Computed values

Within PBE, Pb2NbZrO6 (P4/mmm) (-4.5% biaxial strain in the (001) plane) is found to have an electronic density of states near the Fermi level (within about 0.2 eV) of 0.342 states/eV per atom and a ⟨σ∥⟩ (tension positive) of -19.07 GPa.

WC-type molybdenum phosphide (-1.2% biaxial strain in the (0001) plane) was studied in optB88-vdW, where its electronic density of states near the Fermi level (within about 0.2 eV) equals 0.387 states/eV per atom, its average electron speed at the Fermi level equals 6.190 10⁵ m/s and its ⟨σ∥⟩ (tension positive) equals -4.437 GPa.

Within PBEsol, cubic Laves phase Ir2Y (-1.5% biaxial strain in the (001) plane, other dimensions held) is found to have an electronic density of states near the Fermi level (within about 0.2 eV) of 0.585 states/eV per atom, an E(ε) − E(0) of 12.47 meV atom⁻¹ and a ⟨σ∥⟩ (tension positive) of -7.925 GPa.

Within PBE, monoclinic AgClPSb (Pm) (at 1.5 GPa) is found to have an electronic density of states near the Fermi level (within about 0.2 eV) of 0.187 states/eV per atom.

tetragonal intermetallic Ru7Co (P4/mmm) (-0.8% uniaxial strain along [001]) was studied in r²SCAN, where its electronic density of states near the Fermi level (within about 0.2 eV) equals 1.096 states/eV per atom, its E(ε) − E(0) equals 1.044 meV atom⁻¹ and its uniaxial tensile stress (negative in compression) equals -2.938 GPa.

hexagonal Ga2NP (P-6m2) (on the lattice of Al2NP) was studied in r²SCAN+rVV10 (remark: doubtful), where its electronic density of states near the Fermi level (within about 0.2 eV) equals 0.030 states/eV per atom.

Within PBEsol, monoclinic AlBP2 (C2/m) (at 2 GPa) is found to have an electronic density of states near the Fermi level (within about 0.2 eV) of 0.248 states/eV per atom.

Within r²SCAN+rVV10, monoclinic GaS2Se2V (P2/m) is found to have an electronic density of states near the Fermi level (within about 0.2 eV) of 0.441 states/eV per atom, a spin polarization near EF of 34.45 % and a largest on-site spin moment of 0.910 μB.

fcc silver was studied in PW91, where its electronic density of states near the Fermi level (within about 0.2 eV) equals 0.258 states/eV per atom and its average electron speed at the Fermi level equals 14.48 10⁵ m/s.

cubic intermetallic RuCoNi2 (F-43m) was studied in r²SCAN, where its electronic density of states near the Fermi level (within about 0.2 eV) equals 0.873 states/eV per atom, its average electron speed at the Fermi level equals 2.314 10⁵ m/s, its spin polarization near EF equals -66.11 % and its largest on-site spin moment equals 2.101 μB.

Within LAK, NaNdZr2O6 (Fm-3m) is found to have an electronic density of states near the Fermi level (within about 0.2 eV) of 0.833 states/eV per atom, a spin polarization near EF of 93.67 % and a largest on-site spin moment of 2.988 μB.

BiFeO3 (Pm-3m) was studied in r²SCAN, where its electronic density of states near the Fermi level (within about 0.2 eV) equals 0.394 states/eV per atom, its spin polarization near EF equals -46.83 % and its largest on-site spin moment equals 3.383 μB. When BiFeO3 (R3c) is measured, the ordered moment is 3.8 μB (for Fe, approximate).

Within PBEsol, LaAgCoGe2 (I-4m2) (on the lattice of LaCuCoGe2) is found to have an electronic density of states near the Fermi level (within about 0.2 eV) of 0.735 states/eV per atom, a spin polarization near EF of -45.33 % and a largest on-site spin moment of 0.983 μB.

Within PBEsol+SOC, Pt2Al3 (P-3m1) (on the lattice of Pt2Ga3) is found to have an electronic density of states near the Fermi level (within about 0.2 eV) of 0.189 states/eV per atom.

Ti3Ag (Pm-3n) was studied in PBEsol (remark: doubtful: the average over energy may be far from the value at the Fermi level itself, and can even change the other way), where its electronic density of states near the Fermi level (within about 0.2 eV) equals 1.187 states/eV per atom.

orthorhombic AsBi2Ga3 (Imm2) (on the lattice of Ga3AsSb2) was studied in PBEsol (remark: doubtful), where its electronic density of states near the Fermi level (within about 0.2 eV) equals 0.047 states/eV per atom.

orthorhombic ordered PdSn0.5Ge0.5 (Pmn21) (-2% uniaxial strain along [100]) was studied in revPBE, where its electronic density of states near the Fermi level (within about 0.2 eV) equals 0.249 states/eV per atom.

tetragonal intermetallic PtAgRu4 (P4/mmm) was studied in PBE, where its electronic density of states near the Fermi level (within about 0.2 eV) equals 1.627 states/eV per atom, its spin polarization near EF equals 10.03 % and its largest on-site spin moment equals 0.653 μB.

monoclinic Hf2S5SeTa (Cm) (-1.5% biaxial strain in the (001) plane) was studied in LDA, where its electronic density of states near the Fermi level (within about 0.2 eV) equals 0.291 states/eV per atom.

Within PBEsol, orthorhombic AsCoNiP (Pmm2) (at 8 GPa) is found to have an electronic density of states near the Fermi level (within about 0.2 eV) of 0.556 states/eV per atom.

Within PBE, an isolated sheet of Mo2NbS3Se3 (+0.5% biaxial strain in its plane) is found to have an electronic density of states near the Fermi level (within about 0.2 eV) of 0.389 states/eV per atom, an E(ε) − E(0) of 0.482 meV atom⁻¹ and a mean normal membrane stress (tension positive) of 0.653 N/m.

tetragonal manganese hydride (Mn4H5) (P-42m) was studied in PBE, where its electronic density of states near the Fermi level (within about 0.2 eV) equals 0.467 states/eV per atom, its spin polarization near EF equals -39.27 % and its largest on-site spin moment equals 2.913 μB.

body-centered cubic niobium was studied in WC, where its electronic density of states near the Fermi level (within about 0.2 eV) equals 1.470 states/eV per atom and its average electron speed at the Fermi level equals 5.768 10⁵ m/s.

orthorhombic ordered Ta0.5Nb0.5P (Pmm2) (+0.5% uniaxial strain along [100]) was studied in r²SCAN, where its electronic density of states near the Fermi level (within about 0.2 eV) equals 0.160 states/eV per atom.